Computed values

cubic Li-Mg-Au compound LiMgAu(111) slab (space group F-43m)
functional: r²SCAN
surface energy γ: 0.5 J/m2

Hg4TeS3 (space group Pmn21), (110) surface
functional: r2SCAN+rVV10
surface energy γ: 0.3 J/m2